First-principles data

Calculations on the reaction Ru(tmm)(CO)3 → Ru(tmm)(CO)2* + CO (Ru(tmm)(CO)3 = tricarbonyl(trimethylenemethane)ruthenium) on wurtzite CoO(0001) with 5.7 bridging OH per nm² (a model of cobalt's native oxide) (1.40 nm² cell) with rev-vdW-DF2//r2SCAN+rVV10 (remark: r2SCAN+rVV10 missed its lab check on barriers; a lower path may exist; this method nearly closes the oxide's gap) yield an activation energy E<sub>a</sub> referenced to the adsorbed state of 1.34 eV and an apparent barrier (transition state vs. separated reactants) of 0.91 eV.
Calculations on a Br dopant on an O site in α-aluminum oxide with DD-RSH-CAM (remark: a further charge may be stable; a lower state may be missing; this method missed its lab check) yield a lowest stable charge state of -1 e.
Calculations on a Si atom (bonded to 4 N at 1.64 to 1.82 Å; 2.0 Å from the defect's centre; 3.0 Å into the amorphous Si3N4 from the interface at the N face (000-1) of Al0.25Ga0.75N) at an N vacancy (charge -1; 2.3 Å into the amorphous Si3N4 from the interface at the N face (000-1) of Al0.25Ga0.75N) in a stack of Al<sub>0.25</sub>Ga<sub>0.75</sub>N with Si<sub>3</sub>N<sub>4</sub> films on its polar faces with HSE06 ΔSCF (remark: atoms' shifts narrowly missed their lab check; one small model of the interface; includes a wider rearrangement of the stack; a bond of the stack has broken; the frozen core made Si's shifts 12% too large in test molecules) yield a Si 2p BE shift vs. the same atom without the defect of -1.75 eV.
Calculations on the gas-phase dissociative electron attachment e⁻ + SiH2(NCMe) → SiH(NCMe) + H⁻ (NCMe: acetonitrile) with PBE0-D3(BJ)//ωB97X-D3(BJ) (remark: not checked against measurements) yield a 0 K thermochemical threshold energy of 2.35 eV.
Calculations on Pca2_1 HfO<sub>2</sub>:(Al,Si) with 6.25% Al and 3.12% Si on the cation sublattice and 1.56% charge-compensating V_O on the O sublattice (cell and ions relaxed to zero stress, single Hf<sub>29</sub>Al<sub>2</sub>SiO<sub>63</sub> SQS cell, single-domain state, 1 along the long axis, 3 along P measured from the fluorite phase) with r2SCAN+rVV10 (remark: not checked against measurements) yield an elastic tensor component C<sub>11</sub> of 308 GPa, an elastic tensor component C<sub>22</sub> of 401 GPa, an elastic tensor component C<sub>33</sub> of 412 GPa, an elastic tensor component C<sub>23</sub> of 140 GPa, an elastic tensor component C<sub>13</sub> of 94 GPa and an elastic tensor component C<sub>12</sub> of 124 GPa.
Calculations on the reaction CH3CH2CH2* → CH3CHCH2* + H* on Co/Si-terminated CoSi(100) with r2SCAN+rVV10//rev-vdW-DF2 (remark: the same calculation in rev-vdW-DF2 missed its lab check; the slab's lower magnetic state isn't used) yield an activation energy from the adsorbed reactant of 0.78 eV.
With r2SCAN ΔSCF, we obtain for an N atom (bonded to 6 Ti at 2.13 to 2.16 Å; 3.0 Å from the defect's centre; 3.5 Å into the electrode from the electrode's outer plane that the polarization points towards) at an N vacancy (3.5 Å into the electrode from the electrode's outer plane that the polarization points towards) in a stack of orthorhombic Hf0.5Zr0.5O2 between TiN(111) electrodes (remark: atoms' shifts narrowly missed their lab check; one small model of the interface; the stack's own moments are left out) a Fermi-level-referenced N 1s binding energy (calibrated with one measured line) of 397.14 eV and a N 1s core-level shift relative to the mean binding energy inside the defect-free electrode of 0.08 eV.
With HISS, we obtain for a regular Si-Si bond with added F near the interface of Si4O5N2 on Si(001) (1.0 angstroms inside the silicon from interface 1) (remark: one site in one model; not checked against measurements) a F detachment energy to a free atom (electron chemical potential at the Si valence band top, positive if bound) of 5.23 eV and a fluorine binding energy referenced to the free atom for a Fermi level in the middle of the silicon band gap (positive when bound) of 4.53 eV.
With DFT-LDA, we obtain for polar o-phase HfO<sub>2</sub> (Pca2_1) doped with Al on 6.25% of cation sites, with 1.56% of the O sites vacant for charge compensation and a further 3.12% vacant uncompensated (cell and ions relaxed to zero stress, single Hf<sub>30</sub>Al<sub>2</sub>O<sub>61</sub> SQS cell, single-domain state, 1 along the long axis, 3 along P measured from the fluorite phase) (remark: not checked against measurements) a piezoelectric stress constant e33 of -1.24 C/m2, a piezoelectric stress constant e31 of -0.82 C/m2, a piezoelectric stress constant e32 of -1.09 C/m2, a piezoelectric stress constant e15 of -0.08 C/m2 and a piezoelectric stress constant e24 of 0.89 C/m2.
Calculations on an O atom (bonded to 4 Zn; 3.12 Å from the defect) at interstitial H (charge +1; as a hydroxyl; nearest metals Zn at 2.6 Å, Zn at 2.6 Å, In at 2.6 Å, Zn at 2.8 Å and Zn at 2.8 Å) in amorphous oxide with a metal composition of In:Ga:Zn = 5:1:6 with HSE06 on r2SCAN geometries (remark: such values missed their lab check; a learned potential made the glass; includes a lasting rearrangement of the glass) yield a ¹⁷O quadrupolar coupling constant C_Q of -3.92 MHz.
Calculations on RuAl (CsCl structure) Σ3 (111)[1-10] STGB containing S substituted for Ru (solute coverage 1.62 atoms/nm²) with LAK + Landauer transport (remark: the same calculation in r2SCAN missed its lab check on pure metals' clean boundaries; may not be converged) yield an excess specific resistance relative to the clean boundary of 0.36 fΩ m², an ASR (area-specific resistance) of 1.88 fΩ m², a 1 − T̄ (T̄ = mean electron transmission probability) of 72.3 % and a Landauer G/A of 0.3837 ×10¹⁵ S/m².
With scalar-relativistic MP2, we obtain for a pair of neutral N and Sr atoms in vacuum (lowest state found, head-on (180° c.m. scattering), c.m. energies) (remark: not checked against measurements; less sure, as one determinant describes the pair poorly) a r<sub>min</sub> at 30 eV of 1.067 Å.
Calculations on one Se adatom on unsupported puckered single-layer GeSe with dielectric-dependent range-separated hybrid r2SCAN (remark: an unsure charge correction; such values missed their lab check) yield a (-2/0) level relative to the valence band maximum of 1.98 eV, a (-2/0) level's depth below the conduction band minimum of 0.68 eV and an absolute (0/-2) transition level (vacuum level = 0) of -3.54 eV.
Calculations on the N interstitial in alpha-quartz silica (q = 0, S = 1/2, approximately C1 symmetry) with PBEsol on HSE06 geometries yield a N↑ − N↓ summed over all N atoms of 0.37 electrons, a N↑ − N↓ summed over all O atoms of 0.60 electrons and a N↑ − N↓ summed over all Si atoms of 0.03 electrons.
With DD-PBE0 on HSE06 geometries, we obtain for an O dopant on a C site in 4H-silicon carbide (P6<sub>3</sub>mc) (4H polytype, charge +1, spin 1/2, on the hexagonal site of C, about Cs symmetry, nucleus: Si with 3 C at 1.85 Å, with the most spin) a net spin within the atom's Voronoi cell of 0.415 electrons.
Calculations on Li<sub>2</sub>AgSn (F-43m) with GGA-PBEsol (remark: not checked against measurements) yield a product of bulk resistivity and electron mean free path, ρ₀λ, for constant mean free path of 11.9 ×10⁻¹⁶ Ω m².
With optB88-vdW//rev-vdW-DF2, we obtain for the conversion of cyclic SiSiSi to open-chain SiSiSi (both adsorbed) on Rh(111) (remark: not checked against measurements; an adsorbate's atoms are at most weakly bonded to each other) a ΔE of reaction with adsorbates at infinite separation of 0.04 eV.
With rev-vdW-DF2, we obtain for CH3N adsorbed on Ni/Si-terminated NiSi(010) (axes b < a < c) (remark: this method missed its lab check) a formation energy taking CH<sub>4</sub>(g), NH<sub>3</sub>(g) and H<sub>2</sub>(g) as reference states of -0.03 eV.
With RPBE//rev-vdW-DF2, we obtain for H<sub>2</sub>O(ads) → OH(ads) + H(ads) on NiAl(110) with mixed Al/Ni termination an activation energy from the adsorbed reactant of 0.68 eV and an E<sub>TS</sub> relative to the gas-phase reactant of 0.48 eV.
Calculations on Zn_Hf near the a-HfO<sub>2</sub>/a-In<sub>3</sub>GaZn<sub>2</sub>O<sub>8</sub> interface (interface 2, depth 5.8 Å into a-HfO<sub>2</sub>, 6 oxygen neighbors) with r2SCAN meta-GGA (remark: one site in one model; the same calculation in HSE06 missed its lab check) yield a trap energy E<sub>T</sub> − E<sub>V</sub> for the 0/-2 transition, with respect to the a-In<sub>3</sub>GaZn<sub>2</sub>O<sub>8</sub> valence band of 0.39 eV.
Calculations on a pair of neutral Mn and Tc atoms in vacuum (pair energy minus the sum of the isolated-atom energies, lowest state found) with scalar-relativistic r2SCAN (remark: not checked against measurements; r2SCAN's free Tc atom has a configuration that isn't the lowest in CCSD(T)) yield an interatomic potential energy U(r) at r = 1.5 Å of 3.483 eV, an interatomic potential energy U(r) at r = 1.6 Å of 1.113 eV, an interatomic potential energy U(r) at r = 1.8 Å of -0.271 eV and an interatomic potential energy U(r) at r = 2 Å of -1.125 eV.
With r2SCAN-D4//ωB97X-D3(BJ), we obtain for the gas-phase ion-pair formation e⁻ + Hf(MeCp)(NMe2)2 → Hf(NMe2)2⁺ + MeCp⁻ + e⁻ (remark: not checked against measurements) a 0 K thermochemical threshold energy of 8.24 eV.
Calculations on the reaction O-H* + HfCp(NMe2)3 → O-Hf(C5H5)(NMe2)2* + HNMe2 (HfCp(NMe2)3 = (cyclopentadienyl)tris(dimethylamido)hafnium) on non-crystalline HfO<sub>2</sub> with 6.7 surface OH groups per square nanometer (1.19 nm² periodic slab model) with ωB97M-V//r2SCAN+rVV10 (remark: not checked against measurements; one patch of a glass that a learned potential made) yield an energy change of reaction from isolated reactants to adsorbed products of -2.70 eV, a ΔE, separated reactants → separated products of -1.83 eV, a ΔE<sub>rxn</sub> (separated reactants → separated products, surface annealed) of -2.02 eV and a ΔE<sub>des</sub> (gaseous product) of 0.87 eV.
With DFT-LDA, we obtain for polar orthorhombic (Pca21) Hf0.5Zr0.5O2 with Ca on 6.25% of the cation sites and Nb on 12.5% of the cation sites (stress-free, one quasi-random Hf13Zr13Nb4Ca2O64 cell, uniform polarization reversal through the tetragonal structure) (remark: not checked against measurements; the tetragonal structure is no minimum here, so the path may pass by others) a switching barrier E<sub>b</sub> of 44.4 meV per formula unit, an E<sub>reversed</sub> − E<sub>initial</sub> (dopants fixed in place) of -15.4 meV per formula unit and a spontaneous polarisation along c, taken as half the switched charge of 56.7 μC/cm2.
Calculations on a C atom (in C2F3O2; bonded to 2 O and C) of reacted CF3COOH (split into C2F3O2 (on Mo) and H (on Mo)) on Mo(110), with half a layer of O in threefold hollows (2×1) (coverage 0.89 per nm²) with r2SCAN ΔSCF on r2SCAN+rVV10 geometries (remark: not checked against measurements; other products may be lower) yield a chemical shift of the carbon 1s binding energy relative to C with 2 O and one C as neighbours in CF<sub>3</sub>COOH vapour after adding the work function of the surface without adsorbate of -3.83 eV, a carbon 1s binding energy shift excluding final-state relaxation (measured from C with 2 O and one C as bonded neighbours in CF<sub>3</sub>COOH vapour, aligned to the vacuum level by adding the adsorbate-free work function) of 0.11 eV and a final-state contribution to the C 1s core-level shift relative to C bonded to 2 O and C in gas-phase CF<sub>3</sub>COOH after adding the work function of the adsorbate-free surface of -3.94 eV.
Calculations on the reaction SiH3CH3* → SiH2CH3* + H* on W(110) with rev-vdW-DF2 (remark: this method missed its lab check; it probably has a faster way to split) yield an activation energy from the adsorbed reactant of 0.02 eV and an E<sub>TS</sub> relative to the gas-phase reactant of -2.82 eV.
Calculations on a Si vacancy with added 4 H near the interface of SiO2 on Si(001) (model 3) (3.4 angstroms inside the silicon from interface 1) with HISS (remark: one site in one model; a nearby site is lower; a lower state of another sort isn't counted; includes a wider rearrangement of the stack; not checked against measurements) yield a passivation energy E<sub>pass</sub> vs. molecular H<sub>2</sub> (E<sub>F</sub> = E<sub>v</sub> + E<sub>g</sub>/2 of Si, exothermic if negative) of -3.38 eV.
With ωB97M-V//ωB97X-D3(BJ), we obtain for the formation of the NbO⁺/OH⁻ ion pair in electron collisions with free NbO(OH) molecules (remark: not checked against measurements) a 0 K thermochemical threshold energy of 9.97 eV.
Calculations on a free-standing (100) film of 6 cation layers cut from monoclinic (P21/c) Hf0.5Zr0.5O2 (Hf and Zr in alternate planes, with 3 H2O taken up on each face per 27 Å² cell) with LDA on r2SCAN+rVV10 geometries (remark: not checked against measurements; some molecules are loosely bound and turn easily; sensitive to the arrangement of H) yield an absolute electrostatic potential energy difference between the vacuum regions on either side of the slab of 0.02 eV.
With r2SCAN meta-GGA, we obtain for a Zn atom (bonded to 4 O; 3.42 Å from the defect) at interstitial H (charge -1; as H on metal; nearest metals Zn at 1.6 Å, In at 2.1 Å, Zn at 2.6 Å, Zn at 3.2 Å and Zn at 3.2 Å) in a-InZnO (In:Zn = 1:5) (remark: such values missed their lab check; a learned potential made the glass; usually not the lowest form at this charge) a zinc-67 quadrupolar coupling C_Q of 17.2 MHz and a quadrupolar asymmetry parameter η<sub>Q</sub> of 0.88.
With r2SCAN meta-GGA, we obtain for an ordered alloy with carbon at a site fraction x = 1/32 on the silicon sublattice of silicon (Fd-3m) (Si<sub>31</sub>C (I-43m), uncharged cell, stretched in the [111] direction with all other strains free to relax) (remark: past the peak, where the crystal may have given way) a volume strain ε<sub>V</sub> in tension at ε = 13.1% of 10.0 %.
Calculations on the reaction HN(CH<sub>3</sub>)<sub>2</sub>(a) → N(CH<sub>3</sub>)<sub>2</sub>(a) + H(a) on Al-terminated γ-TiAl(110) with rev-vdW-DF2 yield a stretched N-H bond length in the TS geometry (bond breaking) of 1.52 Å, a ν‡ (magnitude of the imaginary frequency, fixed slab) of 1285 cm⁻¹, a net atomic Bader charges summed over the adsorbate in the transition state of -0.85 e and a zero-point vibrational energy correction to the forward reaction barrier of -0.27 eV.